| Formula | Symmetry | Method | Result |
|---|---|---|---|
| Al3CdLiSi3O12 | P-3, trigonal | DFT (r2SCAN) | bulk modulus K 104 GPa |
| Cd15PdTe15 | Pmn21 | hybrid DFT (HSE06) | calculated E_gap 0.9 eV |